DFT results

formula	system	functional	remark	difference of the Hf 4f binding energy from that of gaseous HfF4 (the solid's counted from the Fermi level, and the gas's from the vacuum level) [eV]
W(110)/m-HfO2(010)/W(110) stack with 5.6 extra O atoms per nm²	Hf atom (bonded to 6 O at 1.99 to 2.11 Å; 2.9 Å into the monoclinic HfO2(010) from the electrode's outer plane) in a stack	PBEsol ΔSCF on r2SCAN geometries	atoms' shifts narrowly missed their lab check; one small model of the interface; a final state screened by an electron from the metal, up to 1 eV under the poorly screened one; the oxide's binding energies are probably too high	-8.46
amorphous HfO2 layer between (001)-oriented TiN electrodes with an additional 5.2 oxygen atoms per square nanometre	Hf atom (bonded to 7 O at 2.07 to 2.24 Å and 1 N at 2.73 Å; bonded to the added O; 2.6 Å into the amorphous HfO2 from the electrode's outer plane) at interstitial O (1.8 Å into the amorphous HfO2 from the electrode's outer plane) in a stack	PBEsol ΔSCF on r2SCAN geometries	atoms' shifts narrowly missed their lab check; one small model of the interface; the stack has a lower, rebuilt form; includes a wider rearrangement of the stack; atoms move off their sites; the oxide's binding energies are probably too high	-9.05
monoclinic HfO2(010) between Pt(111) electrodes	Hf atom (bonded to 4 O at 1.97 to 2.12 Å and 2 Pt at 2.67 to 3.29 Å; 2.7 Å into the monoclinic HfO2(010) from the electrode's outer plane) in a stack	LAK ΔSCF on r2SCAN geometries	atoms' shifts narrowly missed their lab check; one small model of the interface; the oxide's binding energies are probably too high	-9.05
amorphous HfO2 sandwiched between TaN(001) electrodes	Hf atom (bonded to 7 O at 2.01 to 2.71 Å and 1 N at 2.63 Å; 2.8 Å into the amorphous HfO2 from the electrode's outer plane) in a stack	r2SCAN ΔSCF	atoms' shifts narrowly missed their lab check; one small model of the interface; a final state screened by an electron from the metal, up to 1 eV under the poorly screened one; the oxide's binding energies are probably too high	-7.73